Simulation summary

Crystal	Space group	Case	Method	Remark	Shortest Ir–O separation, defect charge +2 [Å]	Δr(Ir) from the lattice site, q = +2 [Å]	Shortest Ir–O separation, defect charge 0 [Å]	Δr(Ir) from the lattice site, q = 0 [Å]	Shortest Ir–O separation, defect charge -1 [Å]	Δr(Ir) from the lattice site, q = -1 [Å]
ceria (CeO2)	Fm-3m	Ir on Ce's site	DD-RSH-CAM	this charge state isn't settled	1.81	0.29	2.08	0.00	1.88	1.18